Calculated properties

Q: What does r2SCAN give for TcP3 [Pnma, #62]?
A: The splitting between the lowest and next conduction bands at the conduction band minimum is 0.28 eV, the smallest energy separation to the next band among states near the valence band maximum is 0.00 eV, the smallest principal effective mass of holes is 0.81 mₑ, the effective hole mass m_h* along the direction of largest mass is 1.38 mₑ, the splitting between the spin-up and spin-down valence band maxima is 0.00 eV and the energy separation to the next band at the valence band maximum is 0.03 eV.

Task: estimate the r²SCAN+rVV10 result for InSbTe3 [R3m, #160].
Answer: splitting between the lowest and next conduction bands at the conduction band minimum 1.93 eV, smallest energy separation to the next band among states near the valence band maximum 0.62 eV, smallest principal effective mass of holes 0.37 mₑ, effective hole mass m_h* along the direction of largest mass 0.43 mₑ, splitting between the spin-up and spin-down valence band maxima 0.00 eV and energy separation to the next band at the valence band maximum 0.75 eV

Q: What does r2SCAN give for orthorhombic CaSnO3?
A: The splitting between the lowest and next conduction bands at the conduction band minimum is 2.65 eV, the smallest energy separation to the next band among states near the valence band maximum is 0.00 eV, the smallest principal effective mass of holes is 2.99 mₑ, the effective hole mass m_h* along the direction of largest mass is 5.17 mₑ, the splitting between the spin-up and spin-down valence band maxima is 0.00 eV and the energy separation to the next band at the valence band maximum is 0.00 eV.

Task: estimate the r2SCAN result for CaZnO2 [Pnma, #62].
Answer: splitting between the lowest and next conduction bands at the conduction band minimum 1.47 eV, smallest energy separation to the next band among states near the valence band maximum 0.00 eV, smallest principal effective mass of holes 0.67 mₑ, effective hole mass m_h* along the direction of largest mass 17.63 mₑ, splitting between the spin-up and spin-down valence band maxima 0.00 eV and energy separation to the next band at the valence band maximum 0.17 eV

Task: estimate the r2SCAN result for argutite (GeO2).
Answer: splitting between the lowest and next conduction bands at the conduction band minimum 4.17 eV, smallest energy separation to the next band among states near the valence band maximum 0.72 eV, smallest principal effective mass of holes 1.23 mₑ, effective hole mass m_h* along the direction of largest mass 1.88 mₑ, splitting between the spin-up and spin-down valence band maxima 0.00 eV and energy separation to the next band at the valence band maximum 0.82 eV

Q: What does r²SCAN+rVV10 give for SrLu2Se4 [Pnma]?
A: The splitting between the lowest and next conduction bands at the conduction band minimum is 0.69 eV, the smallest energy separation to the next band among states near the valence band maximum is 0.06 eV, the smallest principal effective mass of holes is 0.31 mₑ, the effective hole mass m_h* along the direction of largest mass is 1.98 mₑ, the splitting between the spin-up and spin-down valence band maxima is 0.00 eV and the energy separation to the next band at the valence band maximum is 0.21 eV.

Q: What does r2SCAN give for SrWN3 [P1, #1]?
A: The splitting between the lowest and next conduction bands at the conduction band minimum is 1.62 eV, the smallest energy separation to the next band among states near the valence band maximum is 0.52 eV, the smallest principal effective mass of holes is 1.08 mₑ, the effective hole mass m_h* along the direction of largest mass is 32.81 mₑ, the splitting between the spin-up and spin-down valence band maxima is 0.00 eV and the energy separation to the next band at the valence band maximum is 0.93 eV.

Task: estimate the r²SCAN+rVV10 result for CaSc2O4 [Pnma, #62].
Answer: splitting between the lowest and next conduction bands at the conduction band minimum 0.52 eV, smallest energy separation to the next band among states near the valence band maximum 0.00 eV, smallest principal effective mass of holes 1.42 mₑ, effective hole mass m_h* along the direction of largest mass 4.68 mₑ, splitting between the spin-up and spin-down valence band maxima 0.00 eV and energy separation to the next band at the valence band maximum 0.10 eV